With r2SCAN ΔSCF, we obtain for an In atom (with a share of the trapped electrons; neighbours O at 2.20, 2.21 and 2.22 Å; nearest metal In at 2.81 Å; 2.24 Å from the defect) at an O vacancy (charge 0; the missing O was bonded to 3 In and 1 Ga; nearest metals In at 2.0 Å, Ga at 2.0 Å, In at 2.2 Å, In at 2.5 Å and Zn at 3.5 Å) in amorphous InGaZnO4 of low density (4.75 g/cm³) (remark: not checked against measurements; a learned potential made the glass) a ΔE$_B$(In 3d) with respect to the pristine-film In average of 0.20 eV.
Calculations on the reaction O-Hf(MeCp)2(OMe)* + H2S → O-Hf(MeCp)2(SH)* + MeOH (co-reactant's ligand exchange; following O-H* + Hf(MeCp)2Me(OMe) → O-Hf(MeCp)2(OMe)* + CH4; the grafted Hf is bonded to one O of the surface) on hydroxylated α-cristobalite SiO$_2$(101) with 4.9 single silanols per nm² (1.63 nm² cell) with r2SCAN+rVV10 (remark: this method missed its lab check on barriers; a higher saddle may lie on the way) yield an activation barrier from the adsorbed state of 1.08 eV, an energy of the transition state above the separated reactants of 0.62 eV, a reverse activation energy from the adsorbed products of 0.99 eV and an overall activation energy, largest rise from any state to a later one, with desorption included of 1.08 eV.